{"compound": "intermediate in the aqueous cleavage of the Si-Si bond of Si(OH)3-SiH2PH2 (a cluster model of phosphorus-doped silicon) by F⁻", "system": "3 further explicit waters, etchant at 1 mol/L, associative path; at this point: adduct", "method": "B3LYP-D4/C-PCM", "Si–Si distance to the leaving group [Å]": 2.355, "new Si–F bond length [Å]": 1.785, "angle subtended at the central atom by the added group and the leaving group [degrees]": 88}
{"compound": "first intermediate in the aqueous cleavage of the Si-Si bond of SiF3-SiH2CH3 (a cluster model of carbon-doped silicon) by HF2⁻", "system": "3 further explicit waters, etchant at 1 mol/L, associative path; at this point: adduct", "method": "B3LYP-D4/C-PCM", "Si–Si distance to the leaving group [Å]": 2.346}
{"compound": "third transition state in the aqueous cleavage of the Si-Si bond of SiH2(NH2)-SiH3 (a cluster model of silicon-rich nitride) by HF2⁻", "system": "3 further explicit waters, etchant at 1 mol/L, associative path; at this point: Si-Si breaks", "method": "B3LYP-D4/C-PCM", "Si–Si distance to the leaving group [Å]": 3.021, "magnitude of the imaginary vibrational frequency [1/cm]": 110}
{"compound": "intermediate, oxidation of Si-Si in Si(SiH3)2F-SiH3 by H2SO5 (aq), cluster model of Si", "system": "3 further explicit waters, etchant at 1 mol/L, its parts already together, multistep oxidation; at this point: adduct", "method": "B3LYP-D4/C-PCM", "Si–Si distance to the leaving group [Å]": 2.372, "new Si–O bond length [Å]": 1.884, "angle subtended at the central atom by the added group and the leaving group [degrees]": 81}
{"compound": "second intermediate in the aqueous cleavage of the Si-Si bond of SiH(OH)2-SiH3 (a cluster model of silicon) by F⁻ with NH4⁺", "system": "3 further explicit waters, etchant at 1 mol/L, its parts already together, associative path; at this point: with the bond broken and a new group on the center", "method": "B3LYP-D4/C-PCM", "Si–Si distance to the leaving group [Å]": 4.204, "new Si–F bond length [Å]": 1.622, "angle subtended at the central atom by the added group and the leaving group [degrees]": 148}
{"compound": "the first transition state in the aqueous oxidation of the Si-Si bond of Si(OH)3-Si(SiH3)(GeH3)2 (a cluster model of SiGe) by peracetic acid", "system": "3 further explicit waters, etchant at 1 mol/L, multistep oxidation; at this point: Si-O forms and H transfer", "method": "B3LYP-D4/C-PCM", "Si–Si distance to the leaving group [Å]": 2.341, "magnitude of the imaginary vibrational frequency [1/cm]": 494, "forming Si–O bond distance [Å]": 2.185, "attack angle relative to the bond to the leaving group [degrees]": 85}